HSE06 ΔSCF run on SiO2 on polar GaN surfaces, Si atom (bonded to 3 O at 1.60 to 1.66 Å and 1 N at 1.78 Å; 2.4 Å from the defect's centre; 1.1 Å into the amorphous SiO2 from the interface at the N face (000-1) of GaN) at an O vacancy (charge +2; 1.3 Å into the amorphous SiO2 from the interface at the N face (000-1) of GaN) in a stack (remark: atoms' shifts narrowly missed their lab check; one small model of the interface; includes a wider rearrangement of the stack; the frozen core made Si's shifts 12% too large in test molecules) finished: core-level Si 2p binding-energy shift (relative to the mean line inside the amorphous SiO2 without the defect) = 1.03 eV
LAK on r2SCAN geometries run on amorphous 3:1:1 indium-gallium-zinc oxide, O atom (bonded to 1 In and 2 Ga at 1.82 to 2.08 Å), defect-free, quenched sample 8 (remark: such values missed their lab check; a learned potential made the glass) finished: quadrupole coupling C_Q of ¹⁷O = 5.43 MHz
r2SCAN with HSE06 band edges run on Si2CN4 (Aea2, orthorhombic), Cd substituting for C (remark: the host's gap may be too narrow) finished: transition level above valence band (+2/0) = 1.42 eV, transition level below conduction band (+2/0) = 4.35 eV, transition level above valence band (0/-2) = 3.41 eV, transition level below conduction band (0/-2) = 2.36 eV
B3LYP-D4/C-PCM run on the second transition state in the aqueous oxidation of the Si-Si bond of SiH2-Si on an edge of a ten-atom cage cut from silicon and capped with H, as on a (100) face (a cluster model of silicon) by ClO⁻, 3 further explicit waters, etchant at 1 mol/L, multistep oxidation; at this point: Si-O forms, Si-Si breaks and O-Cl breaks finished: Si-Si distance (bond to the leaving group) = 2.436 Å, magnitude of the imaginary frequency = 332 cm-1
r2SCAN+rVV10 run on amorphous SiO2 with 4.1 OH per nm², band of the rock of CH3 bonded to N (mixed with the antisymmetric deformation of CH3 bonded to N; Si-N stretch of N bonded to two C and Si; the highest in wavenumber of 4 such; one mode per cell) at the reacting site after the step O-H* + SiMe2(NMe2)2 → O-SiMe(NMe2)2* + CH4, 1.5 nm² cell (remark: such values missed their lab check in r2SCAN+rVV10; one small patch, and a learned potential made the glass; the product may have lower forms) finished: harmonic wavenumber = 1323 cm-1, harmonic wavenumber with D in place of H = 1251 cm-1
HSE06 on r2SCAN+rVV10 geometries run on barium and niobium co-doped Hf0.5Zr0.5O2, antipolar orthorhombic phase (Pbca), at 6.25% and 12.5% of cation sites, respectively, stress-free, one quasi-random Hf13Zr13Nb4Ba2O64 cell (remark: not checked against measurements) finished: energy relative to the polar Pca21 phase = -14.2 meV per formula unit
optB88-vdW//rev-vdW-DF2 run on SiH3Cl/C54-TiSi2(111) (Si termination, CH3CH(CH3)O precoverage 4.4 nm⁻²), 1.36 nm² cell (remark: the same calculation in rev-vdW-DF2 missed its lab check on clean surfaces; the surface itself rearranges; the layer rearranges into a lower form than its reference; an adsorbed state may be short-lived; the search may have missed a lower arrangement of the layer) finished: adsorption energy (negative if bound) = -0.32 eV
PBEsol run on uncovered (0001) face of ruthenium, band of the symmetric C-H stretch of CH2 bonded to O and Ru (one mode per cell) at the reacting site after the step OMe* → H2C=O* + H* (earlier: OMe is adsorbed alone), 1.0 nm² cell (remark: the product may have lower forms) finished: mean length of the stretching bonds = 1.107 Å
rev-vdW-DF2 run on the reaction 5 Mo(N(CH3)2)4(g) + 3/2 Si2H6(g) → Mo5Si3(s) + 29/2 HN(CH3)2(g) + 11/2 CH3NCH2(g) (remark: this method missed its lab check, putting depositions too far uphill) finished: electronic reaction energy = -5.31 eV, reaction free energy with each gas at 1 bar (200 °C) = -14.76 eV, reaction free energy with each gas at 1 bar (300 °C) = -16.77 eV, reaction free energy with each gas at 1 bar (400 °C) = -18.76 eV
ωB97M-V//ωB97X-D3(BJ) run on the gas-phase dissociative electron attachment e⁻ + SeMe(OSiMe3) → Se(OSiMe3) + CH3⁻ (remark: not checked against measurements) finished: thermochemical threshold energy at 0 K = 2.50 eV
r2SCAN+rVV10//rev-vdW-DF2 run on adsorbed SiCl2 on the Mo–Si-terminated t-MoSi2(110) surface (t = tetragonal) (remark: the same calculation in rev-vdW-DF2 missed its lab check on binding energies) finished: harmonic free energy of adsorption at 10 Pa (200 °C) = -1.59 eV, harmonic free energy of adsorption at 10 Pa (300 °C) = -1.33 eV, harmonic free energy of adsorption at 10 Pa (400 °C) = -1.08 eV
ωB97X-D3(BJ) run on transition state of the gas-phase ligand exchange NbH3Cp2 + AlCl3 → NbH3CpCl + AlCpCl2, singlet path, step 1 of 2 finished: Nb-C distance (bond that the reaction breaks) = 2.50 Å, Nb-C Mayer bond order (bond that the reaction breaks) = 1.07, Al-Cl distance (bond that the reaction breaks) = 2.15 Å, Al-Cl Mayer bond order (bond that the reaction breaks) = 0.92, Nb-Cl distance (bond that the reaction forms) = 2.89 Å, Nb-Cl Mayer bond order (bond that the reaction forms) = 0.33
r2SCAN+rVV10 run on a-Y2Si2O7, reaction Si-O + NH3 → Si-NH2 + H-O of one molecule with one Si-O bond, at one 1.64 Å bond picked as typical, with the attacked Si bonded to 4 O, and the leaving O to 2 Si and 1 Y at angles of 101° and 121° to the bond (remark: this method missed its lab check on reaction energies; a learned potential made the glass; other bonds change too; the search is unsure in glasses with a metal; includes a lasting rearrangement of the glass) finished: reaction energy (from the free gas and the empty glass, negative if favourable) = 1.48 eV
HSE06 on r2SCAN+rVV10 geometries run on rock salt GaN with As on 2.08% of the anion sites, stress-free, Ga48N47As cell (remark: the same calculation in r2SCAN+rVV10 missed its lab check) finished: energy relative to the wurtzite phase = 985.1 meV per formula unit
rev-vdW-DF2 run on reaction MoCp(CO)2* → Mo(CO)2* + (Cp)* on Mo(110) precovered with 11.4 O per nm², 1.75 nm² cell (remark: this method missed its lab check on clean surfaces' barriers; the layer has a lower arrangement that the search missed; the barrier may be far too high, as the path may not begin at the reactant's lowest pose; the surface itself rearranges; the layer rearranges into a higher form than its reference, and a lower one may exist; the saddle is mainly another motion than the bond's breaking) finished: activation barrier from the adsorbed reactant = 3.18 eV
a mean-field microkinetic model on optB88-vdW//rev-vdW-DF2 (worse than guessing on published processes) run on thermal ALD of ScSi on Sc/Si-terminated ScSi(010) (axes c < a < b) from Sc(MeCp)3, then SiCl4, then H2, doses: 10 Pa for 2 s then 100 Pa for 10 s then 100 Pa for 10 s, with 5 s purges (remark: this model missed its lab check; the model has no silicide that is richer in Si; growth from the precursor alone may be false; the precursor already loosens a ligand as it lands; the model has no sink for the precursor's carbon, so any that stays limits growth; some by-products' volatility is assumed; saturation is unsure, as dense layers rebuild the surface; no growth of ScSi, with solid ScCl3 favoured; that may be false, as this functional puts deposition too far uphill) finished: net Sc growth per cycle (100 °C) = 0.00 atoms/nm², net Sc growth per cycle (200 °C) = 0.00 atoms/nm²
r2SCAN run on BP (F-43m) with 3.12% of the B atoms replaced by C (1.3×10²¹ cm⁻³), periodic array of neutral dopants, at the undoped r2SCAN lattice, no spin-orbit coupling (remark: not checked against measurements; the mass is rough, as the band is strongly mixed) finished: band velocity relative to the undoped band's (corrected for the array's band folding, at the Fermi surface) = 0.96
r2SCAN ΔSCF on r2SCAN+rVV10 geometries run on AlN(10-10) (clean surface), Al atom (in C4H10AlO; bonded to O and C, and to 2 N of the surface) of reacted AlMe2(OiPr) (split into C4H10AlO (on Al and N) and CH3 (on Al)), coverage 0.59 per nm² (remark: its lab check passed, but had no case like this; other products may be lower) finished: core-level Al 2p3/2 binding-energy shift (relative to the substrate's own line) = 1.41 eV, initial-state part of the Al 2p3/2 shift (relative to the substrate's own line) = 1.10 eV, final-state (screening) part of the Al 2p3/2 shift (relative to the substrate's own line) = 0.31 eV
G0W0@ωB97X-D3(BJ)//ωB97X-D3(BJ) run on gaseous SiCl(NCO), name: chloro(isocyanato)silicon finished: binding energy of occupied level 7 (counted from the highest, with levels of like energy grouped) = 16.5 eV, binding energy of occupied level 8 (counted from the highest, with levels of like energy grouped) = 17.9 eV
r2SCAN+rVV10 run on polar orthorhombic (Pca21) Hf0.75Zr0.25O2 with Ba on 6.25% of the cation sites and compensating vacancies on 3.12% of the O sites, stress-free, one quasi-random Hf23Zr7Ba2O62 cell, lowest unconstrained path found for polarization reversal in 32 formula units finished: volume per cation site (at the transition state) = 33.63 Å³, computed band gap (at the transition state) = 4.35 eV
r2SCAN run on B substituting for Ti in amorphous TiSi, mean over sites (remark: not checked against measurements; a learned potential made the glass; some hops differ from the host atom's; only 2 sites gave a value; sites were chosen for an easy hop of the host's atom) finished: binding energy to a neighbouring Ti vacancy (positive if they attract) = 0.39 eV, activation energy of the vacancy hop relative to Ti's own (barrier difference less binding) = -0.18 eV
PBEsol on HSE06 geometries run on wurtzite GaN (P6_3mc, hexagonal), In substituting for Ga complexed with B substituting for Ga, charge +1, spin 1/2, about C1 symmetry, nucleus: Ga with 4 N at 1.93 to 1.95 Å, 1.93 Å from the atom with the most spin, the higher in isotropic coupling's size of 2 such (remark: the isotropic part lacks core polarization) finished: isotropic ⁶⁹Ga hyperfine coupling a = -77.5 MHz, axial ⁶⁹Ga hyperfine coupling b (A∥ = a + 2b) = -1.47 MHz
r2SCAN on HSE06 geometries run on alpha-Al2O3 (R-3c), Si on Al's site next to Zn on Al's site, charge +1, spin 1/2, about C1 symmetry, nucleus: Si with 6 O at 1.73 to 1.88 Å, part of the defect, 3.23 Å from the atom with the most spin finished: net spin on the atom (in its Voronoi cell) = 0.000 electrons
RPBE//r2SCAN+rVV10 run on clean Ge(001)-2×1, strained by −3.0% in its plane, neutral In atom on Ge's site, 1.20 nm² cell (remark: r2SCAN+rVV10 missed its lab check) finished: segregation energy from the ninth atomic layer to the top atomic layer (negative if favourable) = -1.08 eV, segregation energy from the ninth atomic layer to the second atomic layer (negative if favourable) = -0.48 eV, segregation energy from the ninth atomic layer to the third atomic layer (between the dimer rows) (negative if favourable) = -0.43 eV, segregation energy from the ninth atomic layer to the fourth atomic layer (between the dimer rows) (negative if favourable) = -0.20 eV, segregation energy from the ninth atomic layer to the fourth atomic layer (under a dimer row) (negative if favourable) = -0.10 eV, segregation energy from the ninth atomic layer to the sixth atomic layer (negative if favourable) = -0.07 eV